Calculated properties

When LaIrCuGe2 in I-4m2, No. 119 is calculated with DFT-r2SCAN, the interband ε2 at 0.5 eV is 56, the interband ε2 at 0.75 eV is 39, the interband ε2 at 1 eV is 32, the interband ε2 at 1.25 eV is 19, the interband ε2 at 1.5 eV is 11 and the interband ε2 at 2 eV is 13.
When La3Pd2Ga9 in Immm, No. 71 is calculated with DFT-r2SCAN, the interband ε2 at 0.5 eV is 63, the interband ε2 at 0.75 eV is 50, the interband ε2 at 1 eV is 35, the interband ε2 at 1.25 eV is 37, the interband ε2 at 1.5 eV is 35 and the interband ε2 at 2 eV is 31.
When Mg3Ni4P4 in Immm, No. 71 is calculated with DFT-r2SCAN, the interband ε2 at 0.5 eV is 26, the interband ε2 at 0.75 eV is 14, the interband ε2 at 1 eV is 16, the interband ε2 at 1.25 eV is 11, the interband ε2 at 1.5 eV is 13 and the interband ε2 at 2 eV is 16.
When LuPt2Be in Cmcm, No. 63 is calculated with DFT-r2SCAN, the interband ε2 at 3 eV is 15 and the interband ε2 at 5 eV is 7.0.
We ran DFT-r2SCAN on Sr2RuGaN in P4/mmm, No. 123 and found that its interband ε2 at 3 eV is 3.2 and its interband ε2 at 5 eV is 4.1.
We ran DFT-r2SCAN on ScTiZn2 in P4/mmm, No. 123 and found that its interband ε2 at 0.5 eV is 37, its interband ε2 at 0.75 eV is 20, its interband ε2 at 1 eV is 22, its interband ε2 at 1.25 eV is 24, its interband ε2 at 1.5 eV is 22 and its interband ε2 at 2 eV is 19.
When MnGaGe in I4/mmm, No. 139 is calculated with DFT-r2SCAN, the interband ε2 at 0.5 eV is 35, the interband ε2 at 0.75 eV is 24, the interband ε2 at 1 eV is 19, the interband ε2 at 1.25 eV is 16, the interband ε2 at 1.5 eV is 20 and the interband ε2 at 2 eV is 16.
When LaScNiP2 in P6_3mc, No. 186 is calculated with DFT-r2SCAN, the interband ε2 at 0.5 eV is 1.1, the interband ε2 at 0.75 eV is 2.7, the interband ε2 at 1 eV is 12, the interband ε2 at 1.25 eV is 24, the interband ε2 at 1.5 eV is 23 and the interband ε2 at 2 eV is 15.